Computed values

1. KN<sub>3</sub>(10-10) in R-3m, thickness t = 10.7 Å: r²SCAN surface energy γ 0.34 J/m^2
2. Cs<sub>2</sub>LiSb(010) in Cmcm, thickness t = 8.7 Å: r²SCAN computed minimum direct energy gap 0.533 eV
3. V3Mo in Cmcm, (010) surface, 12.6 Å film: r²SCAN surface energy γ 2.77 J/m^2
4. WRh<sub>8</sub>, film, in (110) orientation,, film thickness ~11 Å, {100}-oriented with respect to the parent cubic axes, Pd in place of the outermost Rh: HSE06 electronic density of states near the Fermi level (within about 0.2 eV) 0.556 states/eV per atom
5. ordered Zr<sub>0.75</sub>Ti<sub>0.25</sub>Se<sub>2</sub> in R-3m, two-dimensional (2D) nanosheet, 2 monolayers: HISS computed electronic band gap 1.04 eV
6. Au, substitutional Ca, 6.25% Ca-doped: WC+SOC electronic density of states near the Fermi level (within about 0.4 eV) 0.306 states/eV per atom
7. Mg<sub>2</sub>GeO<sub>4</sub> in Pbam, neutral O self-interstitial, calculated in a cell of 28 atoms: HSE06 computed widest gap in the density of states around E<sub>F</sub> 5.037 eV, computed HOMO-LUMO gap 5.037 eV; vs experimental value: Mg2GeO4 (spinel, Fd-3m): optical gap 5.1 eV (film, spectroscopic ellipsometry)
8. Sc<sub>4</sub>FeRh<sub>3</sub>(100) in I4/mmm, thickness t = 8.9 Å: PBEsol surface energy γ 1.96 J/m^2
9. Sr<sub>2</sub>Cu(101) in I4/mcm, thickness t = 12.9 Å: r²SCAN electron work function 2.51 eV
10. RuRh<sub>4</sub>Al<sub>5</sub> in P4/mmm, Ru-site Pd, 1/4 substitution: SOGGA11 (remark: doubtful: it includes the strain energy of another functional's geometry) substitution energy E<sub>sub</sub> -0.45 eV
11. ScIrO<sub>4</sub>(001) in P2<sub>1</sub>/c, thickness t = 7.0 Å: r²SCAN+rVV10 VBM depth below vacuum 5.85 eV
12. GaCl in C2/m, two-dimensional (2D) nanosheet, 3 monolayers: LDA m<sub>e</sub>* 0.50 m0
13. FeIr<sub>2</sub> in P-3m1, Fe-site Co, 1/9 substitution: PBEsol substitution energy E<sub>sub</sub> 0.11 eV
14. CuC4N2H4Cl2, Hg substituting for Cu in a sheet, 1 in 4: LDA CBM depth below vacuum 5.44 eV
15. Ca<sub>3</sub>La<sub>6</sub>BC<sub>2</sub>Sn<sub>3</sub> in C2/m: PET-OMAD-S (machine-learned potential) shear sound speed (polycrystalline) 2.147 km s⁻¹, Debye temperature from elastic wave velocities 238.1 K
16. TiV<sub>2</sub>NbO<sub>8</sub> in Cmm2, Nb-site W, 1/4 substitution: HSEsol total spin magnetic moment of the cell 13 Bohr magnetons, highest spin moment of any atom 1.587 Bohr magnetons
17. NbV<sub>2</sub>(10-10) in P6<sub>3</sub>/mmc, thickness t = 8.7 Å: r²SCAN+SOC electron work function 4.05 eV
18. Mg2RuFeO6 in R3: PBEsol (remark: doubtful) highest spin moment of any atom 3.290 Bohr magnetons
19. RuSbAs in P2<sub>1</sub>/c: PBEsol Debye temperature from elastic wave velocities 410.0 K
20. SrIn2O4 in Fd-3m: HSE06 unit-cell parameter a 9.452 angstrom, mass density 5.998 g/cc, ⟨d<sub>NN</sub>⟩ 2.225 angstrom, average distance between In and its 6 nearest neighbours 2.205 angstrom
21. CaMg<sub>2</sub>MnSe<sub>4</sub> in Fmmm, Se-site As (next to 1 Ca, 4 Mg and 1 Mn), 1/16 substitution: LDA (remark: doubtful: it includes the strain energy of another functional's geometry) substitution energy E<sub>sub</sub> 1.88 eV
22. ordered NbWS<sub>3.5</sub>Te<sub>0.5</sub> in Cm: r²SCAN+D3(BJ) (remark: doubtful: the cell's symmetry or starting geometry may have kept it from a lower structure) electronic density of states near the Fermi level (within about 0.4 eV) 0.469 states/eV per atom
23. TaW<sub>2</sub>Mo in Immm: EAM (force field) volume 16.3 Å^3/atom
24. ScInAl(11-20) in P-6m2, thickness t = 11.6 Å: HSE06 electronic density of states near the Fermi level (within about 0.2 eV) 0.429 states/eV per atom